First-principles data

| crystal | case | method | remark | result |
|---|---|---|---|---|
| bare Ru(0001) | surface Ru atom (bonded to 9 Ru, and to N of the adsorbate; 0.1 Å above the adsorbate-free surface's top heavy atom; one of 2 alike) beside the adsorbed product of the step Hf(NMe2)4 → Hf(NMe2)3* + NMe2*, coverage 0.99 per nm² | r2SCAN on r2SCAN+rVV10 geometries | the product may have lower forms | ground-state partial charge on Ru from Bader analysis 0.11 e; Ru Bader charge (core-hole state, incl. hole charge) -0.17 e; full span of initial-state Ru 3d5/2 XPS shifts within the set of like atoms (highest − lowest) 0.06 eV |
| gaseous trimethoxoaluminium (Al(OMe)3) | O atom (bonded to C and Al; one of 3 alike), isolated molecule | HSE06 ΔSCF on r2SCAN+rVV10 geometries | its lab check passed, but lacked some of these elements | EB(O 1s) (E_vac = 0, calibrated to one experimental line) 537.55 eV; O 1s CLS relative to O coordinated to 2 H in an isolated H2O molecule -2.35 eV |